{"formula": "monoclinic AlC6Hf4Nb", "sg": "C2", "xc": "r2SCAN", "N(E) within ~0.4 eV of E_F [states/eV per atom]": 0.144}
{"formula": "Ru2PAs", "sg": "Pmn21", "case": "(010) surface, 16.9 Å film", "xc": "WC", "N(E) within ~0.2 eV of E_F [states/eV per atom]": 0.745}